According to DFT (PBE), a thin film exposing the (11-20) face of TaN (tantalum mononitride) (~7 Å thick, outermost Ta replaced by W) has an average DOS within approximately ±0.2 eV of the Fermi level of 0.523 states/eV per atom.

At the rev-vdW-DF2 level, the (110) surface of Na3Bi [Fm-3m] (8.1 Å film) (remark: doubtful: it includes the strain energy of another functional's geometry) shows a surface energy of 0.44 J m⁻².

At the DFT (r2SCAN) level, In2PBr [Pmn21] shows a hole effective mass (harmonic mean over directions) of 0.424 mₑ.

According to r2SCAN+D3(BJ)-ATM, a neutral S vacancy (site 3 of 3) in ordered MoS1.5Se0.5 [P3m1] (24-atom supercell, referenced to the pure elements) has a formation enthalpy of 3.47 eV.